Calculated properties

PET-MAD-S 1.6 (machine-learned potential) gives rhombohedral ordered PbS0.8Se0.2 in R-3m, rhombohedral an E_form of -0.70 eV/atom.
DFT (PBE) predicts that rhombohedral CsKH6SnO6 in R3, rhombohedral has an E_form of -1.33 eV/atom.
DFT (r2SCAN) predicts that tetragonal K3NaIn4Te8 in P422, tetragonal has an E_form of -0.85 eV/atom.
DFT (LDA) predicts that orthorhombic VCoSi in Pnma, orthorhombic (remark: doubtful: it includes the strain energy of another functional's geometry) has an E_form of -0.60 eV/atom.
DFT (LDA) gives tetragonal AuCu2AsS4 in P-42m, tetragonal (remark: doubtful: it includes the strain energy of another functional's geometry) an E_form of -0.15 eV/atom.
DFT (PBEsol) predicts that orthorhombic Pb3S2Se in Immm, orthorhombic has an E_form of -0.55 eV/atom.
MACE-MPA-0 (machine-learned potential) gives Hf3MoW2C3N3 in P31m an E_form of -0.55 eV/atom.
PET-MAD-S 1.6 (machine-learned potential) gives a sheet of PbSnNF in Pmm2 (1 layer) (remark: doubtful: it includes the strain energy of another functional's geometry) an E_form of -0.53 eV/atom.
DFT (PBE) gives cubic BaSrZrTiO6 in F-43m, cubic an E_form of -3.20 eV/atom.
DFT (PBEsol) predicts that trigonal TiTaN2 in P-3m1, trigonal (remark: doubtful: it includes the strain energy of another functional's geometry) has an E_form of -1.39 eV/atom.
Experimentally, TiO2 (P42/mnm) has a formation enthalpy of -944.75 kJ/mol (rutile, 298.15 K, oxygen combustion calorimetry). LAK predicts that rutile titanium dioxide (remark: doubtful: it includes the strain energy of another functional's geometry) has an E_form of -3.41 eV/atom.
DFT (PBEsol) gives orthorhombic TiTaNbC3 in Imm2, orthorhombic an E_form of -0.79 eV/atom.